amorphous SiO2 with 4.1 OH per nm², band of the bend of OH bonded to Si (mixed with the motion of the slab's own bonds; the 3rd highest in wavenumber of 3 such; one mode per cell) at the reacting site before the step O-H* + O-MoOCl3* → (O)2MoOCl2* + HCl (earlier: MoOCl4 binds at O-H and loses Cl as HCl), 1.5 nm² cell by PBEsol (remark: such values missed their lab check in r2SCAN+rVV10; one small patch, and a learned potential made the glass) => band position (harmonic approximation) 836 1/cm